## Ag3CuSc4O8 [R-3m, #166]
MACE-MPA-0 (machine-learned potential) results
Voigt–Reuss–Hill shear modulus: 34.54 GPa
Young's modulus (Voigt–Reuss–Hill average): 94.48 GPa
elastic stiffness c11: 187.9 GPa
elastic stiffness c12: 66.43 GPa
elastic stiffness c13: 72.70 GPa
elastic stiffness c33: 293.5 GPa